Calculated properties

Calculations on TeSe3O8 in No. 6 with SCAN+rVV10 yield a formation energy per atom of -0.91 eV/atom.

With SCAN, we obtain for ThSi2-type BaGe2 in I41/amd (remark: doubtful: it includes the strain energy of another functional's geometry) a formation energy per atom of -0.56 eV/atom.

Calculations on Al2AgTa in No. 123 with PBEsol yield a formation energy per atom of -0.16 eV/atom.

With HSE06, we obtain for SnCu3Ca2 in No. 166 (remark: doubtful: it includes the strain energy of another functional's geometry) a formation energy per atom of -0.21 eV/atom.